Computed values

At the r2SCAN+rVV10 level, a MgO(100) slab with 5.7 HF per nm² adsorbed on its originally bare surface (lateral cell area of 1.41 nm²) (remark: a rebuilt layer, which a real surface needn't reach; from a provisional projection) shows a mean pre-modification ICOHP of the unbroken back bonds to Mg for a lifted surface O atom that binds 1 added H of -1.41 eV and an average ICOHP(O–Mg) after modification over the back bonds that remain intact for a lifted surface O bound to 1 added H of -1.51 eV.